Calculated properties

amorphous SiO2 with 4.1 OH sites per square nanometer on which Ru(PhEt)(Et-chd) has chemisorbed by Ru-O bond formation and H transfer from surface O-H to the Et-chd ligand, H2 adsorbed, lateral cell area: 1.45 nm² | rev-vdW-DF2//r²SCAN+rVV10 (remark: not checked against measurements; one patch of a glass that a learned potential made; the precursor's own reaction is doubtful; the slab has a lower form) | molecular adsorption energy (negative if bound) -0.08 eV